DFT results

ZnAl2O4 (space group Cmcm); HSE06; onset of strong absorption (10 per μm) 6.969 eV; reflectance at 589 nm 7.936 %; refractive index at 589 nm 1.784; extinction coefficient at 589 nm 0.000; refractive index at 193 nm 2.045; extinction coefficient at 193 nm 0.076; vs lab value: ZnAl2O4 (gahnite, Fd-3m): refractive index = 1.8 (at 589 nm, approximate value)
BaPb2Te3 (space group P-3m1), (0001) plane strained biaxially by -0.5%; LDA; onset of strong absorption (10 per μm) 1.780 eV; reflectance at 589 nm 53.41 %; refractive index at 589 nm 5.913; extinction coefficient at 589 nm 1.726; refractive index at 193 nm 1.390; extinction coefficient at 193 nm 1.293
BaBiCuTe3 (space group Cmcm); B3PW91; onset of strong absorption (10 per μm) 2.485 eV; reflectance at 589 nm 34.37 %; refractive index at 589 nm 3.834; extinction coefficient at 589 nm 0.021; refractive index at 193 nm 1.504; extinction coefficient at 193 nm 2.064
ZnBe2S3 (space group Cc); MS-PBEl; onset of strong absorption (10 per μm) 4.947 eV; reflectance at 589 nm 16.96 %; refractive index at 589 nm 2.400; extinction coefficient at 589 nm 0.000; refractive index at 193 nm 3.712; extinction coefficient at 193 nm 1.519
Sc4P2SbAsO16 (space group Immm), uniaxially strained by +2.4% along [010]; r2SCAN; onset of strong absorption (10 per μm) 5.017 eV; reflectance at 589 nm 12.59 %; refractive index at 589 nm 2.100; extinction coefficient at 589 nm 0.003; refractive index at 193 nm 2.174; extinction coefficient at 193 nm 0.904
SnZrTi2O8 (space group P422); r2SCAN; onset of strong absorption (10 per μm) 3.898 eV; reflectance at 589 nm 19.06 %; refractive index at 589 nm 2.548; extinction coefficient at 589 nm 0.061; refractive index at 193 nm 2.685; extinction coefficient at 193 nm 1.694
CdN4H8Cl2 (space group C2/m); DD-r2SCANH; onset of strong absorption (10 per μm) 8.348 eV; reflectance at 589 nm 5.587 %; refractive index at 589 nm 1.619; extinction coefficient at 589 nm 0.000; refractive index at 193 nm 1.773; extinction coefficient at 193 nm 0.000
ZnTa2O6 (space group P42/mnm), (100) plane strained biaxially by +0.5%; B3PW91; onset of strong absorption (10 per μm) 5.215 eV; reflectance at 589 nm 13.83 %; refractive index at 589 nm 2.184; extinction coefficient at 589 nm 0.000; refractive index at 193 nm 2.894; extinction coefficient at 193 nm 1.409
RbScGaF7 (space group Amm2); GW (G₀W₀@r2SCAN); onset of strong absorption (10 per μm) 10.11 eV; reflectance at 589 nm 3.238 %; refractive index at 589 nm 1.439; extinction coefficient at 589 nm 0.000; refractive index at 193 nm 1.506; extinction coefficient at 193 nm 0.000
ordered In0.25Al0.75Se (space group P63mc); TASK; onset of strong absorption (10 per μm) 3.605 eV; reflectance at 589 nm 18.03 %; refractive index at 589 nm 2.476; extinction coefficient at 589 nm 0.000; refractive index at 193 nm 2.878; extinction coefficient at 193 nm 1.846
beta-PbO (space group Pbcm), +2% uniaxial strain along [010], other dimensions held; r2SCAN+rVV10; onset of strong absorption (10 per μm) 2.988 eV; reflectance at 589 nm 21.91 %; refractive index at 589 nm 2.760; extinction coefficient at 589 nm 0.000; refractive index at 193 nm 1.932; extinction coefficient at 193 nm 1.541; vs lab value: unstrained PbO (massicot, Pbcm): refractive index = 2.51 (at 589 nm)
PbHg2Zn3Se6 (space group Pmm2); r2SCAN; onset of strong absorption (10 per μm) 1.976 eV; reflectance at 589 nm 31.24 %; refractive index at 589 nm 3.385; extinction coefficient at 589 nm 0.680; refractive index at 193 nm 1.855; extinction coefficient at 193 nm 1.747